First-principles data

IrAl in Pm-3m, vacancy-mediated migration of iron, substitutional on the Ir site, paired with V_Ir by optB86b-vdW on r2SCAN geometries (remark: not checked against measurements; may not be converged with the cell's size) -> binding energy of the solute–vacancy pair (positive values mean binding) -0.07 eV
ZrSi2 in Cmcm, vacancy-mediated migration of niobium, replacing Zr, paired with a vacancy on the Zr sublattice, axis lengths c < a < b by optB86b-vdW on r2SCAN geometries (remark: not checked against measurements) -> binding energy of the solute–vacancy pair (positive values mean binding) 0.24 eV